Computed values

When YCuZn2Te4 (R3m, no. 160) is calculated with DFT-HSE06, the least vertical distance from the electrons' band to the next, near its edge, in HSE06, up to 5 eV is 1.61 eV and the limited density-of-states mass of the electrons in HSE06 is 1.37 mₑ.
When CsLaZnTe3 (Cmcm) is calculated with DFT-r2SCAN, the bulk modulus is 18 GPa.
We ran DFT-HSE06 on Sr4Si4C3 (P21, no. 4) and found that its calculated least direct gap is 1.31 eV.
When ZnSnSe3 (C2221, no. 20) (wavelength: 470, thickness: 400, diameter: 20, bias: 0.8, gap: HSE06, bands: semilocal) is calculated with AMSET (on r2SCAN's bands), the mobility of electrons in the photodiode is 229.3 cm²/(V s) and the mobility of holes in the photodiode is 37.2 cm²/(V s).
We ran r2SCAN+rVV10 on TiGe3Se6 (R3) and found that its density is 5.09 g/cm³ and its cohesive energy is 3.85 eV/atom.
When Sc2AsTe (R-3m) is calculated with DFT-r2SCAN, the formation energy is -1.51 eV/atom.
We ran an independent-particle absorption spectrum (r2SCAN, shifted to HSE06's gap) on Ca2AgO3 (Aem2, no. 39) and found that its calculated height of the onset of absorption above the band gap is 0.03 eV, its birefringence at 589 nm is 2.173 and its refractive index at 589 nm is 1.71.
We ran isotropic Eliashberg theory in r2SCAN on ScAsS (P3m1, no. 156) (spin-orbit: if heavy) and found that its superconducting temperature by isotropic Eliashberg theory in r2SCAN, with any correction for spin-orbit coupling is 0.0 K.
When Ta3SiN4 (Pm-3m, no. 221) is calculated with G₀W₀@r2SCAN, the lifetime of electrons at 2 eV by G0W0 is 3.9 fs, the inelastic mean free path of electrons at 2 eV by G0W0 is 1.9 nm, the inelastic mean free path of electrons at 5 eV by G0W0 is 1.2 nm, the lifetime of holes at 2 eV by G0W0 is 5.9 fs and the inelastic mean free path of holes at 2 eV by G0W0 is 5.8 nm.
When Rb2PtAs2 (Cmcm) is calculated with r2SCAN, of the electrons alone, at long wavelengths, the birefringence is 0.768 and the refractive index is 2.721.
When an ordered Sn0.75Ge0.25(1 1 3) slab (P-4m2, no. 115) is calculated with DFT-r2SCAN, the surface energy is 0.70 J/m2.
We ran strained cells' levels (r2SCAN, without spin-orbit coupling) on Mg2HgTe3 (I-4m2, no. 119) (temperature: 900, bands: hse06, carriers: holes, doping: 19) and found that its holes' deformation potential is 2.0 eV.